According to RPBE on rescaled PBEsol geometries, the step running along the [1̄11] direction on the (211) facet of Mo (Im3̄m, cubic) (obtained from the unreconstructed stepped (734) surface with single-layer steps and 15.5 Å terraces) (remark: the same calculation in r2SCAN+rVV10 missed its lab check) has a step formation energy E_step per unit cell along the step of 178 meV and a ledge energy per unit length of 64.8 meV/Å.
According to LDA on rescaled PBEsol geometries, a step running parallel to [011] on Al-terminated (100) terraces of RuAl (Pm3̄m, cubic) (unreconstructed, stoichiometric single-layer step, from vicinal (3 1̄ 1) with terrace width 6.3 Å, most stable edge termination in PBEsol at midpoint chemical potentials, its lowest-coordinated atom being 6-fold coordinated Al) (remark: the same calculation in r2SCAN+rVV10 missed its lab check) has a step formation energy E_step per unit cell along the step of 1357 meV and a ledge energy per unit length of 324.0 meV/Å.